compound  system  functional  remark  activation barrier (from the adsorbed state) [eV]  transition-state energy (relative to the separated reactants) [eV]
bare (110) face of molybdenum  reaction hexyne → C6H9* + H* (by C-H scission; hexyne = 3-hexyne), 1.12 nm² surface unit cell  r2SCAN+rVV10  this method missed its lab check on barriers  0.53  -3.98